Formula  Space group  System  Theory  Remark  Result
niobium tungsten selenide (Nb₃WSe₈)  -  neutral tungsten-on-niobium antisite defect (site 3 of 3) in a sheet, 36 atoms per supercell  HSE06  -  near-Fermi-level density of states (DOS, window half-width ≈ 0.4 eV) 0.302 states/eV per atom
intermetallic Ag₃Cu₄  I4/mmm, #139  cadmium-on-silver substitution (12-fold site), 1 out of 15  PBEsol  -  energy of substitution -0.27 eV
intermetallic Fe₅Co₃Pd₂  P4/mmm, #123  -  r²SCAN  -  near-Fermi-level density of states (DOS, window half-width ≈ 0.2 eV) 0.524 states/eV per atom; electron spin polarization in an energy window around EF -53.43 %; modulus of rigidity (Hill average) 89.26 GPa; Young's modulus E in the Hill approximation 230.7 GPa; elastic stiffness coefficient c11 290.4 GPa; elastic stiffness coefficient c12 99.82 GPa
Cu  C2/m, #12  iron substitutional (site 1 of 2), 1 out of 27  r²SCAN+rVV10  doubtful: it includes the strain energy of another functional's geometry  energy of substitution 0.77 eV
barium lanthanum antimonide (BaLa₅Sb₆)  C2/m, #12  -  PBEsol  -  E_f -1.16 eV atom⁻¹
intermetallic Ir₆CoGa₅(001)  Immm, #71  t_film = 12.7 Å  LDA  -  near-Fermi-level density of states (DOS, window half-width ≈ 0.2 eV) 0.819 states/eV per atom; electron spin polarization in an energy window around EF -29.63 %; maximum spin magnetic moment on a single atom 1.377 Bohr magnetons
yttrium tantalum nitride (YTaN₂)  P6₃/mmc, #194  (112̄0) face, t_film = 7.9 Å  PBEsol  -  work function 3.27 eV
CdZn4Se2Te3  Cm  Sb substituting for Te (next to 3 Cd and 1 Zn), 1 in 9  HSE06  doubtful: it includes the strain energy of another functional's geometry  energy of substitution 1.67 eV
lithium niobium iron oxide (Li₄NbFe₃O₁₂)  P2, #3  cobalt-on-iron substitution (site 2 of 3), 1 out of 6  r²SCAN  not the ground state  net spin magnetisation per cell 17 Bohr magnetons; maximum spin magnetic moment on a single atom 2.381 Bohr magnetons
intermetallic Y₂Pt₃PdGa₄  C222, #21  -  LDA  -  near-Fermi-level density of states (DOS, window half-width ≈ 0.4 eV) 0.546 states/eV per atom
Sr₂ZnO₂I₂  I4/mmm, #139  sheet, 1 layer thick  HSE06+D3  -  cleavage energy 0.18 J/m²
intermetallic Sr₂PtZn  Amm2, #38  -  OFR2  -  near-Fermi-level density of states (DOS, window half-width ≈ 0.4 eV) 0.560 states/eV per atom
KBa2TlI6  R3  neutral I vacancy (site 1 of 2), 30-atom cell  r²SCAN  -  net spin magnetisation per cell 1 Bohr magnetons; maximum spin magnetic moment on a single atom 0.229 Bohr magnetons
palladium selenide (Pd₅Se₄)  P2₁/c, #14  (010) face, t_film = 4.6 Å  HISS  -  near-Fermi-level density of states (DOS, window half-width ≈ 0.2 eV) 0.525 states/eV per atom
tantalum niobium tin oxide (TaNbSnO₆)  C2, #5  -  AM05  doubtful: it includes the strain energy of another functional's geometry  enthalpy of mixing ΔH_mix from the C2/c end members Ta₂SnO₆ and Nb₂SnO₆ 0.436 meV atom⁻¹
Y2In4O9  Cm  -  LDA  doubtful: it includes the strain energy of another functional's geometry  enthalpy of mixing ΔH_mix from the C2/m end members Y₂O₃ and In₂O₃ -3.502 meV atom⁻¹